Relaxed structures from a DFT study of an ordered monolayer of the aminosilane C10H17NSi (O-H* + R-SiMe2(NMe2) → O-SiMe2R* + HNMe2, R = phenyl) on hydroxylated monoclinic HfO2(001), with 7.6 bridging OH per nm²; 2.53 molecules per nm², 2 per cell

They can include metastable forms, forms that only their symmetry keeps from distorting, and reference structures, such as a clean host or a free molecule. Many lattices were held, and may come from another functional. Learned potentials proposed many of the starting structures, and made any amorphous part.

A slab (16 C, 32 H, 24 Hf, 54 O and 2 Si atoms), relaxed in rev-vdW-DF2 with the first 27 atoms held:
128
Lattice="-10.179 5.1842 0 -5.0895 -5.1842 0 0 0 42" pbc="T T F"
H -6.889 -3.223 1
H -11.978 1.961 1
H -6.889 1.961 1
O -6.349 -3.861 1.472
O -11.438 1.323 1.472
O -6.349 1.323 1.472
H -14.704 0.193 1.64
H -9.615 0.193 1.64
H -4.525 0.193 1.64
O -10.929 -1.299 1.774
O -5.84 -1.299 1.774
O -10.929 3.885 1.774
O -14.081 0.791 2.099
O -8.992 0.79 2.099
O -3.902 0.79 2.099
Hf -12.275 -0.218 2.691
Hf -7.185 -0.218 2.691
Hf -2.096 -0.218 2.691
Hf -5.11 -2.779 2.924
Hf -10.2 2.405 2.924
Hf -5.11 2.405 2.924
O -8.446 -1.747 3.217
O -3.356 -1.747 3.217
O -8.446 3.437 3.217
O -6.588 -3.959 4.028
O -11.677 1.225 4.028
O -6.588 1.225 4.028
O -11.233 -1.295 4.313
O -6.142 -1.297 4.309
O -11.232 3.888 4.312
O -4.277 -3.538 4.842
O -9.37 1.651 4.844
O -4.278 1.65 4.842
Hf -7.713 -2.411 5.204
Hf -2.623 -2.415 5.205
Hf -7.716 2.773 5.206
Hf -5.481 -4.969 5.661
Hf -10.569 0.215 5.663
Hf -5.478 0.215 5.657
O -8.868 -0.909 5.936
O -3.782 -0.918 5.94
O -8.876 4.264 5.948
O -7.049 -3.856 6.601
O -12.142 1.327 6.609
O -7.048 1.329 6.605
O -11.644 -1.344 6.888
O -6.548 -1.346 6.876
O -1.463 -1.348 6.885
O -4.735 -4.295 7.55
O -4.735 0.882 7.544
O -9.823 0.888 7.552
Hf -13.213 -0.239 7.832
Hf -8.114 -0.23 7.823
Hf -3.03 -0.239 7.823
Hf -5.884 -2.78 8.277
Hf -10.986 2.391 8.287
Hf -5.892 2.39 8.278
O -9.284 -1.717 8.579
O -4.197 -1.709 8.611
O -9.306 3.484 8.62
O -7.456 -3.909 9.174
O -12.563 1.271 9.193
O -7.473 1.289 9.187
O -6.987 -1.217 9.448
O -12.095 -1.238 9.47
O -1.907 -1.242 9.463
O -5.189 -3.404 10.287
O -10.312 1.787 10.287
O -5.189 1.768 10.259
Hf -8.502 -2.406 10.518
Hf -3.403 -2.428 10.558
Hf -8.527 2.773 10.563
Hf -11.525 0.198 10.819
Hf -6.456 0.242 10.825
Hf -1.341 0.218 10.792
O -9.651 -0.732 11.203
O -4.619 -0.789 11.272
O -9.655 4.433 11.301
H -14.103 -0.045 11.64
H -9.031 -0.025 11.584
H -3.985 -0.141 11.685
O -12.969 1.225 11.732
O -7.956 1.233 11.697
O -2.718 1.302 11.708
O -7.261 -1.338 12.011
O -2.182 -1.324 12.026
O -12.194 -1.426 12.068
H -6.664 -1.99 12.419
H -4.839 1.436 12.73
H -6.335 0.607 13.369
C -5.659 1.471 13.464
Si -6.478 3.161 13.519
H -4.959 -5.003 13.554
H -4.687 -2.513 13.612
H -10.325 2.201 13.619
Si -1.917 -1.273 13.686
H -9.208 -1.205 13.7
H -6.469 -4.043 13.778
H -11.948 1.498 13.918
H -10.304 0.124 14.136
C -0.847 0.22 14.058
C -10.162 -0.961 14.192
C -11.272 2.327 14.171
H -5.151 1.338 14.435
C -4.662 -1.818 14.459
C -3.496 -1.074 14.703
C -7.746 3.089 14.916
H -7.814 0.922 15.006
H -6.695 -2.271 15.057
H -0.624 0.271 15.134
H -12.976 0.057 15.171
H -11.042 2.295 15.247
C -5.789 -1.7 15.277
H -10.07 -1.217 15.264
C -8.107 1.857 15.491
C -13.248 -0.923 15.577
C -3.495 -0.225 15.828
H -2.608 0.37 16.063
C -5.765 -0.846 16.381
C -4.611 -0.114 16.661
C -8.837 1.796 16.681
C -8.894 4.208 16.762
H -6.647 -0.748 17.02
H -9.11 0.825 17.104
H -14.285 -0.049 17.258
C -9.229 2.972 17.323
H -4.583 0.556 17.524
H -9.796 2.928 18.256

A slab (16 C, 32 H, 24 Hf, 54 O and 2 Si atoms), relaxed in rev-vdW-DF2 with the first 27 atoms held:
128
Lattice="-10.179 5.1842 0 -5.0895 -5.1842 0 0 0 42" pbc="T T F"
H -6.889 -3.223 1
H -11.978 1.961 1
H -6.889 1.961 1
O -6.349 -3.861 1.472
O -11.438 1.323 1.472
O -6.349 1.323 1.472
H -14.704 0.193 1.64
H -9.615 0.193 1.64
H -4.525 0.193 1.64
O -10.929 -1.299 1.774
O -5.84 -1.299 1.774
O -10.929 3.885 1.774
O -14.081 0.791 2.099
O -8.992 0.79 2.099
O -3.902 0.79 2.099
Hf -12.275 -0.218 2.691
Hf -7.185 -0.218 2.691
Hf -2.096 -0.218 2.691
Hf -5.11 -2.779 2.924
Hf -10.2 2.405 2.924
Hf -5.11 2.405 2.924
O -8.446 -1.747 3.217
O -3.356 -1.747 3.217
O -8.446 3.437 3.217
O -6.588 -3.959 4.028
O -11.677 1.225 4.028
O -6.588 1.225 4.028
O -11.235 -1.295 4.317
O -6.141 -1.296 4.307
O -11.231 3.886 4.311
O -4.276 -3.54 4.842
O -9.369 1.649 4.842
O -4.28 1.653 4.844
Hf -7.713 -2.41 5.203
Hf -2.623 -2.415 5.206
Hf -7.717 2.773 5.206
Hf -5.479 -4.972 5.661
Hf -10.571 0.217 5.664
Hf -5.477 0.215 5.656
O -8.87 -0.909 5.936
O -3.779 -0.913 5.935
O -8.876 4.259 5.956
O -7.048 -3.858 6.599
O -12.142 1.325 6.61
O -7.047 1.331 6.605
O -1.46 -1.351 6.883
O -11.644 -1.341 6.898
O -6.549 -1.347 6.87
O -4.734 -4.302 7.549
O -9.817 0.896 7.549
O -4.739 0.878 7.55
Hf -13.211 -0.238 7.84
Hf -8.113 -0.229 7.819
Hf -3.03 -0.242 7.822
Hf -5.888 -2.786 8.271
Hf -10.98 2.394 8.29
Hf -5.893 2.391 8.282
O -9.287 -1.713 8.58
O -4.19 -1.727 8.59
O -9.307 3.496 8.645
O -7.46 -3.911 9.17
O -12.551 1.271 9.194
O -7.476 1.289 9.187
O -6.987 -1.219 9.436
O -12.096 -1.238 9.497
O -1.905 -1.241 9.454
O -5.194 -3.411 10.28
O -10.303 1.788 10.294
O -5.191 1.777 10.261
Hf -8.498 -2.406 10.511
Hf -3.404 -2.442 10.541
Hf -8.528 2.782 10.586
Hf -11.517 0.199 10.84
Hf -6.451 0.241 10.807
Hf -1.338 0.206 10.796
O -4.598 -0.754 11.21
O -9.634 -0.731 11.21
O -9.661 4.437 11.355
H -3.956 -0.088 11.585
H -9.012 -0.024 11.584
H -14.108 -0.04 11.694
O -12.978 1.218 11.727
O -7.928 1.243 11.705
O -2.717 1.293 11.7
O -2.199 -1.356 11.998
O -7.237 -1.349 11.999
O -12.166 -1.405 12.123
H -6.701 -2.044 12.422
H -4.724 1.495 12.775
H -9.868 2.486 13.241
H -6.255 0.654 13.299
H -4.903 -1.326 13.362
H -11.257 1.372 13.482
C -5.574 1.504 13.472
Si -1.849 -1.52 13.632
Si -6.445 3.173 13.569
H -5.408 -4.679 13.73
H -9.432 -0.536 13.711
C -10.782 2.304 13.823
H -2.022 0.908 14.11
C -1.235 0.148 14.234
C -4.676 -1.677 14.37
C -10.224 -0.916 14.372
H -5.124 1.311 14.462
C -3.339 -1.924 14.719
H -10.655 -0.076 14.93
H -10.474 2.162 14.868
H -6.749 -1.637 14.986
H -13.288 -0.052 15.012
C -7.717 3.012 14.952
H -9.741 -1.573 15.12
H -7.46 0.873 15.224
C -5.716 -1.841 15.289
H -0.991 0.081 15.306
C -8.329 4.156 15.495
C -7.911 1.788 15.617
C -3.083 -2.362 16.034
H -12.234 2.618 16.354
C -5.439 -2.265 16.589
C -9.1 4.081 16.657
C -8.683 1.705 16.778
C -4.117 -2.529 16.958
H -14.647 -0.197 17.063
H -6.249 -2.391 17.312
H -8.822 0.739 17.272
C -9.277 2.854 17.304
H -3.889 -2.863 17.974
H -9.873 2.797 18.218

A slab (16 C, 32 H, 24 Hf, 54 O and 2 Si atoms), relaxed in rev-vdW-DF2 with the first 27 atoms held:
128
Lattice="-10.179 5.1842 0 -5.0895 -5.1842 0 0 0 42" pbc="T T F"
H -6.889 -3.223 1
H -11.978 1.961 1
H -6.889 1.961 1
O -6.349 -3.861 1.472
O -11.438 1.323 1.472
O -6.349 1.323 1.472
H -14.704 0.193 1.64
H -9.615 0.193 1.64
H -4.525 0.193 1.64
O -10.929 -1.299 1.774
O -5.84 -1.299 1.774
O -10.929 3.885 1.774
O -14.081 0.791 2.099
O -8.992 0.79 2.099
O -3.902 0.79 2.099
Hf -12.275 -0.218 2.691
Hf -7.185 -0.218 2.691
Hf -2.096 -0.218 2.691
Hf -5.11 -2.779 2.924
Hf -10.2 2.405 2.924
Hf -5.11 2.405 2.924
O -8.446 -1.747 3.217
O -3.356 -1.747 3.217
O -8.446 3.437 3.217
O -6.588 -3.959 4.028
O -11.677 1.225 4.028
O -6.588 1.225 4.028
O -11.232 -1.297 4.314
O -6.145 -1.295 4.313
O -11.231 3.887 4.309
O -4.278 -3.535 4.842
O -9.366 1.644 4.841
O -4.277 1.647 4.838
Hf -7.715 -2.412 5.205
Hf -2.624 -2.412 5.205
Hf -7.714 2.77 5.207
Hf -5.477 -4.971 5.658
Hf -10.569 0.214 5.662
Hf -5.479 0.218 5.66
O -3.783 -0.914 5.939
O -8.871 4.268 5.942
O -8.879 -0.927 5.955
O -7.046 -3.855 6.601
O -12.142 1.324 6.606
O -7.049 1.326 6.602
O -1.462 -1.351 6.874
O -11.642 -1.347 6.891
O -6.554 -1.343 6.889
O -4.737 -4.302 7.55
O -9.822 0.891 7.544
O -4.727 0.9 7.545
Hf -13.211 -0.241 7.831
Hf -8.118 -0.231 7.832
Hf -3.023 -0.229 7.819
Hf -5.89 -2.788 8.279
Hf -10.987 2.39 8.279
Hf -5.888 2.396 8.288
O -9.31 -1.674 8.649
O -4.201 -1.703 8.594
O -9.292 3.464 8.601
O -7.469 -3.891 9.177
O -12.558 1.27 9.184
O -7.457 1.28 9.175
O -1.901 -1.219 9.438
O -12.089 -1.242 9.472
O -7.002 -1.231 9.474
O -5.189 -3.404 10.272
O -10.295 1.762 10.283
O -5.206 1.786 10.293
Hf -3.406 -2.411 10.526
Hf -8.511 2.751 10.535
Hf -8.523 -2.392 10.574
Hf -11.521 0.187 10.83
Hf -6.42 0.197 10.826
Hf -1.356 0.239 10.8
O -9.692 4.43 11.239
O -4.541 -0.734 11.25
O -9.669 -0.759 11.385
H -14.143 -0.086 11.619
H -3.915 -0.013 11.591
H -9.019 -0.038 11.683
O -7.911 1.206 11.676
O -2.837 1.243 11.687
O -12.908 1.284 11.718
O -12.364 -1.356 12.046
O -2.128 -1.349 11.999
O -7.065 -1.407 12.066
H -11.723 3.194 12.445
H -4.884 -3.61 12.923
H -5.73 1.687 13.245
H -1.281 0.653 13.409
H -9.672 2.398 13.536
C -5.749 -3.643 13.608
Si -6.743 -2.034 13.603
H -3.829 -1.026 13.627
Si -7.402 3.46 13.69
H -8.981 -2.981 13.866
H -7.208 1.047 14
H -12.979 1.274 13.979
C -6.487 1.872 14.027
H -9.812 4.122 14.022
C -9.211 3.207 14.131
H -8.959 -1.264 14.349
C -8.407 -2.217 14.403
H -5.314 -3.775 14.614
C -4.305 -0.752 14.571
C -5.674 -0.997 14.781
C -12.348 0.955 14.812
C -11.863 -0.367 14.852
H -5.969 1.837 14.992
H -9.267 2.892 15.187
H -2.459 0.04 15.362
H -8.355 -2.53 15.456
C -3.516 -0.157 15.559
H -2.265 -2.298 15.762
C -12.038 1.875 15.815
C -11.058 -0.719 15.954
C -6.207 -0.646 16.037
H -10.675 -1.736 16.051
H -7.268 -0.806 16.245
C -4.067 0.185 16.796
C -11.227 1.504 16.888
C -5.419 -0.065 17.033
C -10.734 0.201 16.954
H -3.444 0.643 17.569
H -10.987 2.227 17.672
H -10.104 -0.108 17.792
H -5.866 0.197 17.996
